First-principles data

near-interface V_Al, SiO2 on the polar faces of Al0.25Ga0.75N (at 5.9 Å into Al0.25Ga0.75N off interface 1, the Al0.25Ga0.75N (0001) metal-polar face bordering SiO2, with bonds to 4 N) was studied in HSE06 (remark: one site in one model), where its net magnetic moment (spin only) in charge state -2 equals 1 μB, its shortest N-N distance across the vacancy in charge state -2 equals 3.53 Å and its maximum Hirshfeld spin moment on a single atom (N), charge state -2 equals 0.74 μB.
V_C near the polar-face nitrided SiO2–4H-SiC interface (0.8 Å into the 4H-SiC from interface 2, the C face, (000-1), of 4H-SiC against nitrided SiO2, at a site bonded to 1 O + 3 Si) was studied in HSE06 (remark: one site in one model; the defect moves or rebonds away from this site), where its net magnetic moment (spin only) in charge state +2 equals 0.00 μB and its shortest O-Si distance across the vacancy in charge state +2 equals 1.85 Å.
a V_Si defect in the near-interface region of SiO2-on-Si0.75Ge0.25(001) with Si0.75Ge0.25 pseudomorphically strained to Si (z = 2.2 Å into Si0.75Ge0.25, with z = 0 at interface 1, site surrounded by 1 Ge and 3 Si nearest neighbours) was studied in HSE06 (remark: one site in one model), where its net magnetic moment (spin only) in charge state 0 equals 0.00 μB and its shortest Si-Ge distance across the vacancy in charge state 0 equals 2.49 Å.
Within HSE06, a V_Si defect in the near-interface region of SiO2-on-Si0.5Ge0.5(001) with Si0.5Ge0.5 pseudomorphically strained to Si (at a depth of 0.6 Å in amorphous SiO2 from interface 1, with 1 Ge, 2 O and 1 Si nearest neighbors) (remark: one site in one model; its rebonding leaves an atom further out short of a bond) is found to have a net magnetic moment (spin only) in charge state -2 of 0.00 μB and a shortest Si-Ge distance across the vacancy in charge state -2 of 2.48 Å.
Within HSE06, Ga on Si's site near the interface of Si4O5N2 on Si(001) (1.6 Å into the amorphous Si4O5N2 from interface 2, at a site bonded to 1 N + 3 O) (remark: one site in one model) is found to have a net magnetic moment (spin only) in charge state -1 of 0.00 μB, a shortest interatomic distance from the Ga atom to a bonded neighbour, O, charge state -1 of 1.789 Å and an IAO atomic charge of Ga for the defect in charge state -1 of 1.12 e.
nitrogen vacancy near the interface of (1-100)-oriented GaN with SiO2 (GaN side of interface 1, depth 1.7 Å, 4 Ga first neighbours) was studied in HSE06 (remark: one site in one model), where its net magnetic moment (spin only) in charge state -2 equals 1 μB, its shortest Ga-Ga distance across the vacancy in charge state -2 equals 2.62 Å and its maximum Hirshfeld spin moment on a single atom (Ga), charge state -2 equals 0.27 μB.
Within HSE06, an O interstitial defect near the Al2SiO5–GaN(0001) interface (5.4 Å into the GaN from interface 2, the N face, (000-1), of GaN against Al2SiO5, bonded to 4 Ga at charge +2, bonded to 3 Ga at charge -2) (remark: one site in one model) is found to have a net magnetic moment (spin only) in charge state -1 of 1 μB, a shortest interatomic distance from the O atom to a bonded neighbour, Ga, charge state -1 of 1.806 Å, an IAO atomic charge of O for the defect in charge state -1 of -0.71 e and a maximum Hirshfeld spin moment on a single atom (N), charge state -1 of 0.53 μB.